First-principles data

SevenNet-0 (machine-learned potential) predicts that Al2LaO6Y in No. 121 (+3% biaxial strain in the (001) plane, other dimensions held) has a strain energy of 22.15 meV atom⁻¹ and an average in-plane normal stress (+ tensile, − compressive) of 10.25 GPa.
PET-MAD-S 1.6 (machine-learned potential) gives InN3Sc2 in No. 12 (+2.4% biaxial strain in the (001) plane, other dimensions held) a strain energy of 17.97 meV atom⁻¹ and an average in-plane normal stress (+ tensile, − compressive) of 9.543 GPa.
PBE predicts that Cl3Cs2GeI3 in No. 160 (+1.5% uniaxial strain along [0001]) has a strain energy of 0.285 meV atom⁻¹ and a σ (uniaxial, tension positive) of 0.153 GPa.
LDA predicts that GeO3Pb in No. 8 (-2% uniaxial strain along [100]) has a strain energy of 1.183 meV atom⁻¹ and a σ (uniaxial, tension positive) of -0.942 GPa.